{"compound": "HfTaSi", "space_group": "No. 129", "method": "MS2", "volume per atom [Å³ per atom]": 17.5}
{"compound": "HfZrN", "space_group": "Pmn21", "method": "rev-vdW-DF2", "volume per atom [Å³ per atom]": 15.7}